* Zn8N4H3F [C222, No. 21]: DFT-HSE06 (remark: doubtful: the cell and its end members may not have kept one structure) excess enthalpy over a mechanical mixture of I41/amd Zn2NF and I41/amd Zn2NH -5.928 meV per atom